Calculated properties

Crystal  Space group  System  Functional  Remark  ΔHf [eV atom⁻¹]
In₃Ga₃As₂Sb₄  C222, no. 21  -  r2SCAN  -  0.03
YClBr2  C2/m  sheet, 1 layer  optPBE-vdW  doubtful: it includes the strain energy of another functional's geometry  -2.27
Sc3InGaN5  Imm2  -  r2SCAN+rVV10  -  -1.36
ordered K₀.₅Rb₀.₅CdF₃  Fm3̄m, no. 225  -  PET-MAD-S 1.6 (machine-learned potential)  -  -2.72